Within DFT (PBEsol), diffusion of the pair of substitutional Sb and a vacancy on Si sites along the Σ3 (111)[1-10] symmetric tilt grain boundary in fluorite NiSi2 (remark: not checked against measurements) is found to have a segregation energy from the same defect in bulk NiSi2 (negative if bound) of -0.41 eV.